Simulation summary

* free-standing (-111) slab of monoclinic (P21/c) ZrO2 with 5 cation layers, H2O coverage of 1 per 44 Å² on each side: one-shot HSE06 on r2SCAN+rVV10 orbitals and geometries (remark: not checked against measurements; sensitive to the arrangement of H; the k-mesh can miss a band edge) ionization energy averaged over both surfaces 7.23 eV, electron affinity averaged over both surfaces 1.84 eV, calculated energy band gap (counting any surface states) 5.39 eV